First-principles data

AgSbSO₂F₆ (P2₁/c), (010) face, terminated by O (out of SO), with F, F, O, S (out of SO) and 2 F beneath, from the bulk band edges / r2SCAN / electron affinity: 5.4 eV